Calculated properties

indium zinc oxide (amorphous, 2 In per 1 Zn), Zn atom (bonded to 4 O; 2.48 Å from the defect) at interstitial H (charge +1; as a hydroxyl; nearest metals Zn at 2.5 Å, In at 2.6 Å, In at 2.6 Å, Zn at 2.7 Å and In at 2.8 Å) by HSE06 on r2SCAN geometries (remark: such values missed their lab check; a learned potential made the glass) -> C_Q(⁶⁷Zn) 23.8 MHz